Simulation summary

## SrMnHf2N4 (space group Cmcm)
r2SCAN results
average volume of strontium atoms by Bader partitioning: 16.1 Å^3
average volume of manganese atoms by Bader partitioning: 9.5 Å^3
average volume of hafnium atoms by Bader partitioning: 11.0 Å^3
average volume of nitrogen atoms by Bader partitioning: 14.2 Å^3

## ZrNiAuAl (space group P63mc)
r2SCAN results
average volume of zirconium atoms by Bader partitioning: 13.8 Å^3
average volume of nickel atoms by Bader partitioning: 17.6 Å^3
average volume of gold atoms by Bader partitioning: 25.6 Å^3
average volume of aluminum atoms by Bader partitioning: 8.7 Å^3

## Cu8SnS8 (space group P-4m2)
r2SCAN results
average volume of copper atoms by Bader partitioning: 12.7 Å^3
average volume of tin atoms by Bader partitioning: 18.3 Å^3
average volume of sulfur atoms by Bader partitioning: 22.6 Å^3

## MgMn2(PO4)2 (space group C2/c)
r2SCAN+U results
average volume of magnesium atoms by Bader partitioning: 5.2 Å^3
average volume of manganese atoms by Bader partitioning: 10.8 Å^3
average volume of phosphorus atoms by Bader partitioning: 2.8 Å^3
average volume of oxygen atoms by Bader partitioning: 14.8 Å^3

## V4Mo2Al3 (space group C2/m)
r2SCAN results
average volume of vanadium atoms by Bader partitioning: 13.0 Å^3
average volume of molybdenum atoms by Bader partitioning: 21.1 Å^3
average volume of aluminum atoms by Bader partitioning: 12.2 Å^3

## PaOCl2 (space group Pbam)
r2SCAN results
average volume of protactinium atoms by Bader partitioning: 18.1 Å^3
average volume of oxygen atoms by Bader partitioning: 12.6 Å^3
average volume of chlorine atoms by Bader partitioning: 30.7 Å^3

## MgPdPtCu (space group Pmmm)
r2SCAN results
average volume of magnesium atoms by Bader partitioning: 5.0 Å^3
average volume of palladium atoms by Bader partitioning: 18.4 Å^3
average volume of platinum atoms by Bader partitioning: 21.6 Å^3
average volume of copper atoms by Bader partitioning: 12.1 Å^3

## RuAl4 (space group Cm)
r2SCAN results
average volume of ruthenium atoms by Bader partitioning: 34.1 Å^3
average volume of aluminum atoms by Bader partitioning: 10.1 Å^3

## Mo6ZnSi (space group Pm-3)
r2SCAN results
average volume of molybdenum atoms by Bader partitioning: 15.1 Å^3
average volume of zinc atoms by Bader partitioning: 12.3 Å^3
average volume of silicon atoms by Bader partitioning: 14.9 Å^3

## KCaZnF6 (space group Imma)
r2SCAN results
average volume of potassium atoms by Bader partitioning: 20.1 Å^3
average volume of calcium atoms by Bader partitioning: 11.8 Å^3
average volume of zinc atoms by Bader partitioning: 7.4 Å^3
average volume of fluorine atoms by Bader partitioning: 15.2 Å^3

## Tl3Pb2BiSe6 (space group C2/m)
r2SCAN+rVV10 results
average volume of thallium atoms by Bader partitioning: 27.0 Å^3
average volume of lead atoms by Bader partitioning: 25.0 Å^3
average volume of bismuth atoms by Bader partitioning: 24.2 Å^3
average volume of selenium atoms by Bader partitioning: 30.8 Å^3

## SrCu2O2 (space group I41/amd)
r2SCAN results
average volume of strontium atoms by Bader partitioning: 16.8 Å^3
average volume of copper atoms by Bader partitioning: 14.8 Å^3
average volume of oxygen atoms by Bader partitioning: 13.3 Å^3

## Y6AuSe5 (space group C2/m)
r2SCAN results
average volume of yttrium atoms by Bader partitioning: 16.0 Å^3
average volume of gold atoms by Bader partitioning: 37.5 Å^3
average volume of selenium atoms by Bader partitioning: 32.2 Å^3

## Ba3Au2Ga4 (space group C2/m)
r2SCAN results
average volume of barium atoms by Bader partitioning: 29.1 Å^3
average volume of gold atoms by Bader partitioning: 32.9 Å^3
average volume of gallium atoms by Bader partitioning: 26.2 Å^3

## LiMgMoF6 (space group P-31c)
r2SCAN+U results
average volume of lithium atoms by Bader partitioning: 2.8 Å^3
average volume of magnesium atoms by Bader partitioning: 4.6 Å^3
average volume of molybdenum atoms by Bader partitioning: 12.6 Å^3
average volume of fluorine atoms by Bader partitioning: 13.4 Å^3

## AgGaI2Br2 (space group P1)
r2SCAN+rVV10 results
average volume of silver atoms by Bader partitioning: 25.0 Å^3
average volume of gallium atoms by Bader partitioning: 14.0 Å^3
average volume of iodine atoms by Bader partitioning: 46.4 Å^3
average volume of bromine atoms by Bader partitioning: 38.7 Å^3